First-principles data

r2SCAN+U run on triclinic Na2Cu7O14Se4Cl4 (P-1) finished: electrons per atom (filled shells, Cu 3d) = 9.2, band centre from the valence band top (filled shells, Cu 3d) = -3.38 eV, electrons per atom (filled shells, Se 4p) = 2.1, band centre from the valence band top (filled shells, Se 4p) = -5.06 eV, electrons per atom (filled shells, Cl 3p) = 5.6, band centre from the valence band top (filled shells, Cl 3p) = -2.00 eV
r2SCAN meta-GGA run on Ta4W3Ir (Pmmm), 193Ir Mössbauer spectrum finished: isomer shift against Ir metal (Ir) = 1.30 mm/s
r2SCAN meta-GGA run on orthorhombic FeHfB3 (Cmcm) finished: mean Bader charge (Hf) = 1.73 e, mean Bader charge (Fe) = 0.50 e, mean Bader charge (B) = -0.75 e
r2SCAN meta-GGA run on trigonal Cu3Ba7H17 (P31c) finished: mean electron effective mass = 1.40 m_e
r2SCAN meta-GGA run on trigonal Ni9Mg3C2P (P-3m1) finished: calculated band gap = 0.00 eV
r2SCAN+U shifted to the HSE06 gap run on Rb3KFe2O8 (P-3m1) finished: onset of direct absorption at 1 per μm = 3.59 eV, calculated onset above band gap = 0.00 eV, onset of direct absorption at 10 per μm = 3.75 eV, direct absorption at 589 nm = 0.00 per μm, efficiency of an ideal solar cell 0.5 μm thick by direct absorption = 0.9 %
r2SCAN meta-GGA run on orthorhombic CuPtSc (Cmcm) finished: mean Bader charge (Sc) = 1.66 e, mean Bader charge (Pt) = -1.53 e, mean Bader charge (Cu) = -0.13 e
r2SCAN + SOC run on triclinic BiReO6H2 (P1) finished: r2SCAN gap with the coupling = 2.37 eV